| Compound | System | Method | Remark | Result |
|---|---|---|---|---|
| α-cristobalite SiO2(101) with 4.9 single Si-OH groups per nm² | reaction O-H* + SiH3(NSi2H6) → O-SiH3* + disilazane (first ligand exchange), in-plane supercell area 1.63 nm² | transition-state theory on HSE06-D3(BJ)//r2SCAN+rVV10 | r2SCAN+rVV10 missed its lab check on barriers | lg(r/s⁻¹) per free surface site, gas → TS, 1 Torr, 100 °C -4.0; lg(r/s⁻¹) per free surface site, gas → TS, 1 Torr, 200 °C -3.2; lg(r/s⁻¹) per free surface site, gas → TS, 1 Torr, 300 °C -2.7; lg(r/s⁻¹) per free surface site, gas → TS, 1 Torr, 400 °C -2.3; log10(k/s⁻¹) from the adsorbed state at 100 °C -0.4; log10(k/s⁻¹) from the adsorbed state at 200 °C 2.1 |
| amorphous form of InGaZnO4 | O atom (bonded to 1 In, 1 Ga and 2 Zn; 3.00 Å from the defect) at an O vacancy holding one H (charge -1; as H on metal; the missing O was bonded to 2 Ga and 1 Zn; nearest metals Ga at 1.9 Å, Zn at 2.5 Å, Ga at 2.9 Å, Ga at 3.1 Å and In at 3.6 Å) | HSE06 on r2SCAN geometries | such values missed their lab check; a learned potential made the glass; metals trap two of the electrons, and in HSE06 such forms are almost never as stable as charge +1; includes a lasting rearrangement of the glass | ¹⁷O NMR quadrupolar coupling parameter C_Q 2.25 MHz |